DFT results

According to LDA on r2SCAN+rVV10 geometries, a shorted capacitor of polar (Pca21) ZrO2 (111) between Ni(111) electrodes (6 cation planes thick, fcc Ni strained to fit the film, abrupt single-domain model, polarization counted from cubic fluorite) (remark: the same calculation in r2SCAN+rVV10 missed its lab check; includes any change in the interface's bonding) has a change in the electron barrier on polarization switching (pointing away from the electrode minus toward it) of -0.03 eV.
According to PBEsol on r2SCAN+rVV10 geometries, a polar orthorhombic ZrO$_2$(111) thin film (space group Pca2_1) with vanadium-terminated VN(111) top and bottom electrodes shorted together (abrupt monodomain MFM stack, ferroelectric of 6 cation layers, rs-VN strained to its lattice, P with respect to cubic fluorite) (remark: the same calculation in r2SCAN+rVV10 missed its lab check; the electrode is strained by up to 6.5%; an electrode reconstructed; includes any change in the interface's bonding) has a change in the electron barrier on polarization switching (pointing away from the electrode minus toward it) of -0.26 eV.
At the LDA on r2SCAN+rVV10 geometries level, a wurtzite-phase AlN (0001) layer between two grounded Ru (0001) contacts (10 cation planes thick, hcp Ru strained to fit the film, abrupt single-domain model) (remark: the same calculation in r2SCAN+rVV10 missed its lab check; sensitive to the k-mesh; includes any change in the interface's bonding) shows a change in the electron barrier on polarization switching (pointing away from the electrode minus toward it) of -0.18 eV.
At the r2SCAN+rVV10 level, a shorted capacitor of tetragonal (P4mm) BaTiO3 (001) between LaO-ended LaNiO3(001) electrodes (17 cation planes thick, ending in TiO2, cubic perovskite LaNiO3 strained to fit the film, abrupt single-domain model) (remark: this method missed its lab check; carriers spilled into the film in r2SCAN+rVV10, so barriers and fields reflect a pinned band edge, not the interface; includes any change in the interface's bonding) shows a change in the electron barrier on polarization switching (pointing away from the electrode minus toward it) of 0.71 eV, a change in the electron barrier on polarization switching (pointing away from the electrode minus toward it, scaled to a thick film) of 1.34 eV and an effective screening length of 0.172 Å.
According to RPBE on r2SCAN+rVV10 geometries, a ferroelectric o-phase (Pca21) Hf$_{0.5}$Zr$_{0.5}$O$_2$ (001) layer between two grounded W (110) contacts (8 cation planes thick, ordered alloy, bcc W strained to fit the film, abrupt single-domain model, polarization counted from cubic fluorite, with 1/2 O removed and 1/2 N added for each outermost cation at its top interface, at the top electrode) (remark: the same calculation in r2SCAN+rVV10 missed its lab check; includes any change in the interface's bonding) has a change in the electron barrier on polarization switching (pointing away from the electrode minus toward it) of 0.42 eV.
At the RPBE on r2SCAN+rVV10 geometries level, ferroelectric orthorhombic (Pca2_1) Hf$_{0.5}$Zr$_{0.5}$O$_2$(001) sandwiched between NbN(110) electrodes under short-circuit conditions (8 cation monolayers, chemically ordered, rocksalt NbN epitaxially strained to the ferroelectric, atomically sharp interfaces, monodomain, P referenced to the Fm-3m fluorite phase) (remark: the same calculation in r2SCAN+rVV10 missed its lab check; includes any change in the interface's bonding) shows a change in the electron barrier on polarization switching (pointing away from the electrode minus toward it) of 1.25 eV.
According to RPBE on r2SCAN+rVV10 geometries, a P4mm PbTiO$_3$(001) slab between two SrO-terminated SrRuO$_3$(001) electrodes held at the same potential (17 cation planes thick, ending in TiO2, cubic perovskite SrRuO3 strained to fit the film, abrupt single-domain model, with Sn in place of all the outermost cations at its top interface, at the top electrode) (remark: the same calculation in r2SCAN+rVV10 missed its lab check; sensitive to spin; a band edge is near the Fermi level in r2SCAN+rVV10, so carriers may spill into the film; carriers spilled into the film in r2SCAN+rVV10, so barriers and fields reflect a pinned band edge, not the interface; includes any change in the interface's bonding) has a change in the electron barrier on polarization switching (pointing away from the electrode minus toward it) of 1.19 eV.
At the spin-polarized r2SCAN+rVV10 on geometries relaxed without spin level, a P4mm BaTiO$_3$(001) slab between two RuO$_2$-terminated SrRuO$_3$(001) electrodes held at the same potential (17 cation planes thick, ending in BaO, cubic perovskite SrRuO3 strained to fit the film, abrupt single-domain model, with Sr in place of all the outermost cations at its top interface, at the bottom electrode) (remark: the same calculation in r2SCAN+rVV10 missed its lab check; sensitive to spin; includes any change in the interface's bonding) shows a change in the electron barrier on polarization switching (pointing away from the electrode minus toward it) of 0.67 eV.
At the PBEsol with a finer k-mesh on r2SCAN+rVV10 geometries level, a polar o-phase (Pca21) Hf$_{0.5}$Zr$_{0.5}$O$_2$ (111) layer between two grounded Cu (111) contacts (6-cation-plane slab with ordered cations, fcc Cu epitaxially strained to the slab, atomically abrupt contacts, no domain walls, zero of polarization at cubic fluorite) (remark: the same calculation in r2SCAN+rVV10 missed its lab check; the electrode is strained by up to 5.7%; includes any change in the interface's bonding) shows a change in the electron barrier on polarization switching (pointing away from the electrode minus toward it) of 0.13 eV.
At the spin-polarized r2SCAN+rVV10 on geometries relaxed without spin level, a w-Ga$_{0.67}$Sc$_{0.33}$N(0001) capacitor (Pt(111) electrodes, shorted, V = 0) (8 cation layers thick, ordered alloy with minority cations in zigzag chains, fcc Pt strained to match the film, abrupt interfaces, single domain) (remark: the same calculation in r2SCAN+rVV10 missed its lab check; includes any change in the interface's bonding) shows a change in the electron barrier on polarization switching (pointing away from the electrode minus toward it) of -0.27 eV.
According to RPBE on r2SCAN+rVV10 geometries, a shorted thin-film capacitor of wurtzite-structured AlN(0001) with O-terminated RuO$_2$(100) as top and bottom electrodes (single-domain film, 8 cation layers, strained rutile RuO$_2$ contacts lattice-matched to the film) (remark: the same calculation in r2SCAN+rVV10 missed its lab check; an electrode reconstructed; an interface reacted; includes any change in the interface's bonding) has a change in the electron barrier on polarization switching (pointing away from the electrode minus toward it) of 1.38 eV.
At the r2SCAN+rVV10 level, a shorted capacitor of tetragonal (P4mm) PbTiO3 (001) between Ni-ended NiAl(001) electrodes (17 cation planes thick, ending in PbO, CsCl-type NiAl strained to fit the film, abrupt single-domain model) (remark: this method missed its lab check; includes any change in the interface's bonding) shows a change in the electron barrier on polarization switching (pointing away from the electrode minus toward it) of 0.68 eV, a change in the electron barrier on polarization switching (pointing away from the electrode minus toward it, scaled to a thick film) of 0.75 eV and an effective screening length of 0.036 Å.
According to LDA on r2SCAN+rVV10 geometries, a shorted FeCAP made of (111)-oriented Pca21 Hf$_{0.5}$Zr$_{0.5}$O$_2$ and (0001)-oriented, nitrogen-terminated WN electrodes (6 cation planes in the ordered alloy film, lattice mismatch taken up by straining the NiAs-type WN, sharp-interface monodomain model, polarization relative to the cubic fluorite parent) (remark: the same calculation in r2SCAN+rVV10 missed its lab check; an electrode reconstructed; includes any change in the interface's bonding) has a change in the electron barrier on polarization switching (pointing away from the electrode minus toward it) of -0.56 eV.
At the LDA on r2SCAN+rVV10 geometries level, a shorted capacitor of wurtzite AlN (0001) between SrO-ended SrVO3(001) electrodes (8 cation planes thick, cubic perovskite SrVO3 strained to fit the film, single domain) (remark: the same calculation in r2SCAN+rVV10 missed its lab check; an electrode reconstructed; an interface reacted; sensitive to spin; a band edge is near the Fermi level in r2SCAN+rVV10, so carriers may spill into the film; includes any change in the interface's bonding) shows a change in the electron barrier on polarization switching (pointing away from the electrode minus toward it) of 4.05 eV.
According to PBEsol on r2SCAN+rVV10 geometries, a shorted capacitor of wurtzite Al0.67Sc0.33N (0001) between Ti-ended TiN(111) electrodes (8 cation planes thick, ordered alloy with zigzag chains of the rarer cation, at +1% biaxial strain, rock-salt TiN strained to fit the film, abrupt single-domain model) (remark: the same calculation in r2SCAN+rVV10 missed its lab check; includes any change in the interface's bonding) has a change in the electron barrier on polarization switching (pointing away from the electrode minus toward it) of -0.94 eV.
According to RPBE on r2SCAN+rVV10 geometries, a shorted capacitor of tetragonal (P4mm) BaTiO3 (001) between Ru-ended RuAl(001) electrodes (16 cation planes thick, ending in TiO2 below and BaO above, CsCl-type RuAl strained to fit the film, abrupt single-domain model, at the top electrode) (remark: the same calculation in r2SCAN+rVV10 missed its lab check; the electrode is strained by up to 5.9%; carriers spilled into the film in r2SCAN+rVV10, so barriers and fields reflect a pinned band edge, not the interface; includes any change in the interface's bonding) has a change in the electron barrier on polarization switching (pointing away from the electrode minus toward it) of 0.04 eV.
According to TASK on r2SCAN+rVV10 geometries, a wurtzite-phase Al$_{0.67}$Sc$_{0.33}$N (0001) layer between two grounded Zr (0001) contacts (8 cation monolayers, zigzag-chain minority-cation order, hcp Zr epitaxially strained to the film, single-domain state) (remark: the same calculation in r2SCAN+rVV10 missed its lab check; an interface reacted; includes any change in the interface's bonding) has a change in the electron barrier on polarization switching (pointing away from the electrode minus toward it) of -0.02 eV.
According to PBEsol with a finer k-mesh on r2SCAN+rVV10 geometries, a polar orthorhombic Hf$_{0.5}$Zr$_{0.5}$O$_2$(001) thin film (space group Pca2_1) with silicon-terminated WSi$_2$(001) top and bottom electrodes shorted together (8 cation planes thick, ordered alloy, tetragonal WSi2 strained to fit the film, abrupt single-domain model, polarization counted from cubic fluorite) (remark: the same calculation in r2SCAN+rVV10 missed its lab check; includes any change in the interface's bonding) has a change in the electron barrier on polarization switching (pointing away from the electrode minus toward it) of -0.48 eV.
At the RPBE on r2SCAN+rVV10 geometries level, a w-AlN(0001) capacitor (Ir(111) electrodes, shorted, V = 0) (8-cation-layer film, fcc Ir electrodes strained to the film's lattice, monodomain, sharp interfaces) (remark: the same calculation in r2SCAN+rVV10 missed its lab check; includes any change in the interface's bonding) shows a change in the electron barrier on polarization switching (pointing away from the electrode minus toward it) of -0.21 eV.
According to RPBE on r2SCAN+rVV10 geometries, a shorted capacitor of wurtzite AlN (0001) between SrO-ended SrMoO3(001) electrodes (8 cation planes thick, cubic perovskite SrMoO3 strained to fit the film, single domain) (remark: the same calculation in r2SCAN+rVV10 missed its lab check; an electrode reconstructed; an interface reacted; sensitive to spin; includes any change in the interface's bonding) has a change in the electron barrier on polarization switching (pointing away from the electrode minus toward it) of 3.26 eV.
According to PBEsol on r2SCAN+rVV10 geometries, a ferroelectric o-phase (Pca21) HfO$_2$ (001) layer between two grounded Ir (111) contacts (t$_{FE}$ = 8 cation layers, Ir (fcc) strained to the FE, abrupt interfaces, single domain, P referenced to Fm-3m fluorite) (remark: the same calculation in r2SCAN+rVV10 missed its lab check; the electrode is strained by up to 6.4%; includes any change in the interface's bonding) has a change in the electron barrier on polarization switching (pointing away from the electrode minus toward it) of -0.04 eV.
According to LDA on r2SCAN+rVV10 geometries, a short-circuited Ir(001)/PbTiO$_3$(001)/Ir(001) capacitor with a tetragonal P4mm film (17 cation planes thick, ending in TiO2, fcc Ir strained to fit the film, abrupt single-domain model) (remark: the same calculation in r2SCAN+rVV10 missed its lab check; carriers spilled into the film in r2SCAN+rVV10, so barriers and fields reflect a pinned band edge, not the interface; includes any change in the interface's bonding) has a change in the electron barrier on polarization switching (pointing away from the electrode minus toward it) of 0.69 eV.
At the TASK on r2SCAN+rVV10 geometries level, a shorted capacitor of wurtzite AlN (0001) between SrO-ended SrRuO3(001) electrodes (8 cation planes thick, cubic perovskite SrRuO3 strained to fit the film, abrupt single-domain model) (remark: the same calculation in r2SCAN+rVV10 missed its lab check; an electrode reconstructed; carriers spilled into the film in r2SCAN+rVV10, so barriers and fields reflect a pinned band edge, not the interface; includes any change in the interface's bonding) shows a change in the electron barrier on polarization switching (pointing away from the electrode minus toward it) of 5.47 eV.
At the PBEsol on r2SCAN+rVV10 geometries level, a w-AlN(0001) capacitor (Cr(110) electrodes, shorted, V = 0) (film: 8 cation layers, single domain, electrodes: BCC Cr strained to film, interfaces: abrupt) (remark: the same calculation in r2SCAN+rVV10 missed its lab check; includes any change in the interface's bonding) shows a change in the electron barrier on polarization switching (pointing away from the electrode minus toward it) of -0.75 eV.